Calculated properties

According to rev-vdW-DF2, the reaction Ta(NH3)Br5* → Ta(NH3)Br4* + Br* on N-terminated ε-TaN(10-11) (remark: the saddle is mainly another motion than the bond's breaking) has a Ta-Br distance in the transition state (breaking bond) of 2.95 Å, a magnitude of the transition state's imaginary frequency (rigid slab) of 10 cm-1, a net Bader charge on the adsorbate in the transition state of -0.64 e and a zero-point correction to the forward barrier of -0.02 eV.